Calculated properties

Calculations on one H atom captured by the Ru monovacancy in RuSi (ruthenium monosilicide) [Pm-3m] (H coordinated by 1 Ru and 4 Si) with r²SCAN (remark: rough, from a coarse k-mesh) yield a trace of the relaxation volume tensor of -2.3 Å^3.
With r²SCAN+rVV10, we obtain for an M-phase (P21/c) ZrO2 (011) film with 8 layers of metal ions and vacuum on both sides (with 4 adsorbed H2O per face in a 38 Å² surface unit cell) (remark: not checked against measurements) an avg. M–OH bond length (surface OH, bound to 3 cations) of 2.28 angstrom, an average Bader charge of surface OH bonded to 3 cations of -0.70 e, a mean Bader charge on H2O at the surface with no bonds to cations of -0.03 e, an average bond length d_avg between surface H2O and its 1 coordinating cation of 2.32 angstrom and a mean net Bader charge of H2O attached to 1 cation at the surface of -0.01 e.
With r²SCAN on HSE06 geometries, we obtain for Ru on In's site in bixbyite In2O3 [Ia-3] (charge +2, spin 3/2, on the In site with 6 O at a mean 2.18 Å, about S6 symmetry, nucleus: In with 6 O at 2.17 to 2.23 Å, 5.08 Å from the atom with the most spin, mean of 6 alike) (remark: the isotropic part lacks core polarization) a ¹¹⁵In isotropic hyperfine constant of -2.09 MHz and an anisotropic ¹¹⁵In hyperfine interaction constant b (A∥ = a + 2b) of 0.10 MHz.
Calculations on electron-impact ion-pair formation from gas-phase Cu(CO)3 producing Cu(CO)2⁻ and CO⁺ with CCSD(T)//ωB97X-D3(BJ) (remark: not checked against measurements) yield an Eth (thermochemical, 0 K) of 14.04 eV.
With r²SCAN+rVV10, we obtain for a surface O atom (bonded to Si, and to Hf of the adsorbate; 0.3 Å below the adsorbate-free surface's top heavy atom) beside the adsorbed product of the step O-Hf(NEt2)3* → O-Hf(NHEt)(NEt2)2* + CH2=CH2 (earlier: Hf(NEt2)4 binds at O-H and loses NEt2 as HNEt2) on α-cristobalite SiO2(101) with 4.9 single silanols per nm² (coverage 0.61 per nm²) (remark: the product may have lower forms) a r(O-Si) of 1.59 angstrom and a substrate–adsorbate bond distance d(O–Hf) of 1.98 angstrom.
With ωB97M-V without VV10//ωB97X-D3(BJ), we obtain for gaseous B(CH2SiMe3)Cl2 (name: dichloro(trimethylsilylmethyl)borane) a dipole moment μ of 2.14 D.
Calculations on a regular Al-O bond near the interface of amorphous Al2O3 on bixbyite In2O3(001) (0.4 Å into the amorphous Al2O3 from interface 1, total charge 0, reaction: Al-O + H2O → Al-OH + H-O) with RPBE + transition-state theory with a kT/h prefactor (remark: one path at one site in one model; the bonds that change differ from those named; not checked against measurements) yield a log10 of the zero-point-energy-corrected forward reaction frequency in Hz (s⁻¹) at 125 °C of -1.1, a log10 of the zero-point-energy-corrected forward reaction frequency in Hz (s⁻¹) at 400 °C of 4.8, a decadic logarithm of the ZPVE-corrected rate constant of the reverse reaction in s⁻¹ at 125 °C of 0.2 and a decadic logarithm of the ZPVE-corrected rate constant of the reverse reaction in s⁻¹ at 400 °C of 5.6.
With r²SCAN with a full core hole, we obtain for an O atom (neighbours Ga at 1.81 Å (which has 4 O), In at 2.01 Å (5 O), Zn at 2.07 Å (4 O)) in a-InGaZnO (In:Ga:Zn = 2:2:1) (quenched structure 4, no defects, broadening of 1 eV, energy axis shifted so the ZnO peak matches experiment) (remark: not checked against measurements; a learned potential made the glass) an O K-edge absorption cross section at the 1st of 2 peaks of 0.89 Mb and an O K-edge XAS intensity at the top of peak 2 of 2 (as a cross section) of 0.74 Mb.
Calculations on gas-phase SiHClBr2 fragmenting into SiHBr2 and atomic chlorine with r²SCAN-D4//ωB97X-D3(BJ) (remark: not checked against measurements) yield a BDE(0 K) of 4.49 eV.
With HSE06-D3(BJ)//r²SCAN+rVV10, we obtain for a full inhibitor layer of butanethiol (bound by BuSH + OH* → C4H9S* + H2O) on hydroxylated hexagonal La2O3(0001) (10.0 OH/nm²) (1.20 nm² periodic slab, molecular surface concentration 5.8 nm⁻²) (remark: r2SCAN+rVV10 missed its lab check on layers' densities and losses; the slab has a lower form) a mean reaction energy per molecule of -0.42 eV and an energy change on re-adsorption of the most loosely bound inhibitor molecule of -0.28 eV.
Calculations on gaseous RuMeF2⁺ (cation of: difluoro(methyl)ruthenium) with ωB97M-V//ωB97X-D3(BJ) (remark: a ground state's spin is unsure) yield a ground-state multiplicity of 5.
With r²SCAN + Landauer transport, we obtain for W substituting for Al at the Σ5 (210)[001] symmetric tilt grain boundary in L12 Al3Sc (0.89 solute atoms per nm²) (remark: this method missed its lab check on pure metals' clean boundaries; may not be converged) an excess specific resistance relative to the clean boundary of 0.56 fΩ m², a RA of 2.10 fΩ m², an average reflection probability R of 54.7 % and a G/A (Landauer) of 0.2609 ×10¹⁵ S/m².
With HSE06 (partly with r²SCAN force constants) + T-matrix and Boltzmann transport, we obtain for Cd_C in cubic diamond (carbon) (defect charge -2, carrier-phonon scattering not included) (remark: the same calculation in r2SCAN missed its lab check on dopants that give free carriers; rough, as it's largely extrapolated to long waves; from a small supercell, whose images affect the defect strongly) a lattice thermal conductivity κL (300 K, 1e21 defects/cm³) of 124 W/m·K.
With transition-state theory on rev-vdW-DF2//r²SCAN+rVV10, we obtain for the etch step (*Si)GeH2Cl + HF(g) → *SiH + GeH2ClF(g) (HF breaking the last Ge-Si back bond) on Si(111) with a monolayer of H (one on each outermost Si atom) (cell area 1.15 nm²) (remark: r2SCAN+rVV10 missed its lab check on barriers) a base-10 logarithm of the reaction rate in s⁻¹ per unoccupied site, starting from the gaseous reactant at 1 Torr and 25 °C of -23.8, a base-10 logarithm of the reaction rate in s⁻¹ per unoccupied site, starting from the gaseous reactant at 1 Torr and 250 °C of -12.3, a base-10 logarithm of the reaction rate in s⁻¹ per unoccupied site, starting from the gaseous reactant at 1 Torr and 600 °C of -6.1, a log10 k (k in s⁻¹, reaction from the adsorbed state, 25 °C) of -19.0, a log10 k (k in s⁻¹, reaction from the adsorbed state, 250 °C) of -5.8 and a log10 k (k in s⁻¹, reaction from the adsorbed state, 600 °C) of 1.3.
With r²SCAN, we obtain for W_Y in C-type yttrium(III) oxide (Wyckoff 8a site, 6-fold coordinated by O, mean neighbour distance 2.28 Å) a QTAIM charge of the W atom with the defect in the +3 charge state of 3.17 e, a QTAIM charge of the W atom with the defect in the +2 charge state of 2.80 e, a QTAIM charge of the W atom with the defect in the +1 charge state of 2.39 e, a QTAIM charge of the W atom with the defect in the 0 charge state of 1.94 e and a QTAIM charge of the W atom with the defect in the -1 charge state of 1.55 e.
With r²SCAN, we obtain for an O atom (bonded to 2 In and 2 Ga; 3.28 Å from the defect) at interstitial H (charge +1; as a hydroxyl; nearest metals Ga at 2.3 Å, Ga at 2.5 Å, In at 2.7 Å, In at 3.1 Å and In at 3.3 Å) in amorphous ternary oxide containing indium and gallium in a mole ratio of 2 to 1 (remark: such values missed their lab check; a learned potential made the glass; includes a lasting rearrangement of the glass) a ¹⁷O quadrupole coupling C_Q (eQV_zz/h) of 2.75 MHz and an EFG tensor asymmetry of 0.47.